DFT results

compound	symmetry	system	functional	remark	integrated p spin density inside the atomic PAW sphere [electrons]
theta-Al2O3	C2/m, no. 12	substitutional F on the O site complexed with substitutional Mg on the Al site, charge -1, spin 1/2, on the O site with 3 Al at a mean 1.83 Å and the Al site with 6 O at a mean 1.93 Å, about C1 symmetry, nucleus: O with 3 Al at 1.77 to 1.80 Å, 1.77 Å from the atom with the most spin	HSE06 hybrid DFT	this charge is never the stable one	0.051
m-HfO2	-	substitutional Lu on the Hf site complexed with substitutional Ti on the Hf site, charge +2, spin 3/2, about C1 symmetry, nucleus: O with 3 Hf at 2.03 to 2.19 Å, 4.03 Å from the atom with the most spin	HSE06 hybrid DFT	-	0.077